First-principles data

Compound; Symmetry; System; Method; Result; observed
sodium gallium phosphide (NaGaP); C2/m; -; r²SCAN+rVV10; "density 3.25 g/cm³; energy above competing phases -4 meV/atom; cohesive energy 3.06 eV/atom"; -
chalcopyrite zinc tin diarsenide; -; -; r²SCAN+rVV10; "density 5.55 g/cm³; energy above competing phases -98 meV/atom; cohesive energy 3.07 eV/atom"; density 5.53 g/cm³ (298 K, pycnometry)
CaFe3O5; Cmcm; -; r²SCAN; "density 5.06 g/cm³; energy above competing phases 21 meV/atom; cohesive energy 5.35 eV/atom"; -
Ce2Co3Ru intermetallic; R-3m; -; r²SCAN; "density 9.60 g/cm³; energy above competing phases 45 meV/atom; cohesive energy 4.92 eV/atom; states at Fermi level 1.03 per eV per atom"; -
O6PrSbTi; P312; -; r²SCAN; "density 5.58 g/cm³; energy above competing phases -3 meV/atom"; -
B2S6Sr3; C2/c; -; r²SCAN; "density 3.07 g/cm³; energy above competing phases -19 meV/atom; cohesive energy 4.83 eV/atom"; -
AsOYZn; P4/nmm; -; r²SCAN+rVV10; "density 6.00 g/cm³; energy above competing phases -39 meV/atom; cohesive energy 5.05 eV/atom"; -
CaLaCu4 intermetallic; Imm2; -; r²SCAN; "density 6.28 g/cm³; energy above competing phases 16 meV/atom; cohesive energy 3.74 eV/atom; states at Fermi level 0.54 per eV per atom"; -
lanthanum aluminum oxide (LaAl3O6); C2/c; -; r²SCAN; "density 4.02 g/cm³; energy above competing phases 104 meV/atom; cohesive energy 6.53 eV/atom"; -
vanadium iron silicide (VFeSi); Ima2; no spin; r²SCAN; "density 6.35 g/cm³; cohesive energy 4.99 eV/atom; states at Fermi level 1.134 per eV per atom"; -
NiZn15Sn16Sb32; P-4; no spin; HSEsol; density 5.80 g/cm³; -
Zr6Cr7 intermetallic; C2/m; -; r²SCAN; "density 6.40 g/cm³; energy above competing phases 126 meV/atom; cohesive energy 4.38 eV/atom; states at Fermi level 0.89 per eV per atom"; -
Co8NaNb8O48Sr15; F-43m; -; r²SCAN+U; "density 5.90 g/cm³; energy above competing phases 16 meV/atom; states at Fermi level 0.29 per eV per atom"; -
iron molybdenum sulfide (FeMo7S16); P-6m2; -; vdW-DF3-opt2; "density 4.87 g/cm³; energy above competing phases 83 meV/atom; states at Fermi level 0.12 per eV per atom"; -
NiGe(BO3)2; R-3; -; r²SCAN; "density 4.84 g/cm³; energy above competing phases -6 meV/atom; cohesive energy 5.87 eV/atom"; -
NaCu2Ga intermetallic; R-3m; -; r²SCAN; "density 4.62 g/cm³; cohesive energy 2.96 eV/atom; states at Fermi level 0.347 per eV per atom"; -
LiMo3O8; C2/m; -; r²SCAN; "density 4.31 g/cm³; energy above competing phases 82 meV/atom; cohesive energy 5.52 eV/atom"; -
bismuth gallium vanadium oxide (Bi7GaV24O72); C2; no spin; r²SCAN; "density 4.19 g/cm³; cohesive energy 5.50 eV/atom"; -
EuMgPd; Pnma; -; r²SCAN+rVV10; "density 6.80 g/cm³; energy above competing phases -28 meV/atom; cohesive energy 3.47 eV/atom; states at Fermi level 0.60 per eV per atom"; -
AsSb3Te6; P21/m; -; r²SCAN+D4; "density 5.90 g/cm³; energy above competing phases 39 meV/atom"; -
tungsten germanide (WGe); P213; -; r²SCAN; "density 13.87 g/cm³; energy above competing phases 166 meV/atom; cohesive energy 5.76 eV/atom; states at Fermi level 0.56 per eV per atom"; -
gallium aluminum oxide (Ga2Al4O9); C2/m; -; PBEsol; "density 4.45 g/cm³; energy above competing phases 17 meV/atom"; -
Sc2ZrO; Cmmm; -; r²SCAN; "density 4.65 g/cm³; energy above competing phases 40 meV/atom; cohesive energy 5.72 eV/atom; states at Fermi level 0.89 per eV per atom"; -
permingeatite (Cu3SbSe4); -; -; r²SCAN; "density 5.76 g/cm³; energy above competing phases -6 meV/atom; cohesive energy 3.28 eV/atom; states at Fermi level 0.24 per eV per atom"; density 6 g/cm³ (298 K, pycnometric)